Calculated properties

Within HSE06 on r²SCAN geometries, a Zn atom (bonded to 5 O; 2.74 Å from the defect) at interstitial H (charge +1; as a hydroxyl; nearest metals Ga at 2.3 Å, Zn at 2.5 Å, Zn at 2.5 Å, In at 2.6 Å and Zn at 2.7 Å) in amorphous InGaZnO4 (remark: such values missed their lab check; a learned potential made the glass) is found to have a ⁶⁷Zn quadrupolar coupling constant C_Q of -15.6 MHz.